monoclinic HfO2 in P21/c, Ba on Hf's site, net spin 1 μB at charge +1 and 0 μB at charge 0; DD-r²SCAN (remark: such values missed their lab check); effective phonon energy (charge +1, along the +1/0 configuration coordinate): 31 meV; relaxation energy (charge 0, from the geometry of charge +1): 1.44 eV; Huang Rhys factor (charge 0, from the geometry of charge +1): 38; effective phonon energy (charge 0, along the +1/0 configuration coordinate): 33 meV; emission width at 0 K (electron capture at charge +1): 0.59 eV